Simulation summary

Formula	Space group	Functional	Result
Na2Te	Fm-3m	PET-OMat-S (machine-learned potential)	direction-averaged lattice contribution to the thermal conductivity at 300 K 2.839 W/m·K; mean κ_lat of the monoisotopic crystal at T = 300 K 2.859 W/m·K
ordered SrSe0.5S0.5	P4/mmm	PET-OMat-S (machine-learned potential)	direction-averaged lattice contribution to the thermal conductivity at 300 K 6.560 W/m·K; basal-plane (⊥ c) lattice thermal conductivity at T = 300 K 6.765 W/m·K; κ_L along the c axis at 300 K 6.149 W/m·K; mean κ_lat of the monoisotopic crystal at T = 300 K 6.657 W/m·K